Simulation summary

formula	space group	system	theory	remark	nearest B–Pt separation [Å]	d(B–nearest ideal Pt site) [Å]
cubic Pt	Fm-3m	point defect B(i), most stable position, B coordination: 6 Pt	r2SCAN	run without spin, though r2SCAN would give the crystal moments	2.08	1.97